Computed values

When Zn2W3O8 (space group P63mc) is calculated with r2SCAN+U, the shear modulus of elasticity is 76 GPa and the tensile modulus is 203 GPa. When NaFeO2 (space group No. 194) is calculated with r2SCAN+U, the shear modulus of elasticity is 73 GPa and the tensile modulus is 184 GPa. When famatinite (Cu3SbS4) is calculated with r2SCAN, the shear modulus of elasticity is 30 GPa and the tensile modulus is 80 GPa. When HfTiSb (space group Pnma) is calculated with r2SCAN, the shear modulus of elasticity is 59 GPa and the tensile modulus is 153 GPa. We ran r2SCAN+rVV10 on CuCdAuSiTe4 (space group No. 82) and found that its shear modulus of elasticity is 20 GPa and its tensile modulus is 53 GPa. We ran r2SCAN on YbTl3 (space group No. 221) and found that its shear modulus of elasticity is 16 GPa and its tensile modulus is 42 GPa. When Sr3La2Ge3O12 (space group Ia-3d) is calculated with r2SCAN, the shear modulus of elasticity is 38.4 GPa and the tensile modulus is 102 GPa. We ran r2SCAN+D4 on NbOF3 (space group No. 19) and found that its shear modulus of elasticity is 30 GPa and its tensile modulus is 71 GPa.